First-principles data

| compound | symmetry | theory | E_mix (ref. NaCl and NaBr, both Fm-3m) [meV atom⁻¹] |
|---|---|---|---|
| ordered NaBr0.75Cl0.25 | Pm-3m, No. 221 | rev-vdW-DF2 | 8.902 |